(101) surface of α-cristobalite SiO2 with 4.9 Q³ silanols per nm², reaction O-H* + Ta(NtBu)(NEtMe)3 → O-Ta(NtBu)(NEtMe)2* + HNEtMe (first ligand exchange), cell area 1.63 nm² by r2SCAN+rVV10 (remark: this method missed its lab check on barriers; no saddle was found; the barrier from the intact adsorbed state is unknown) -> activation barrier from the start of the path 0.00 eV, overall barrier Eb (biggest climb from any state to a downstream state, up to and including desorption) 0.49 eV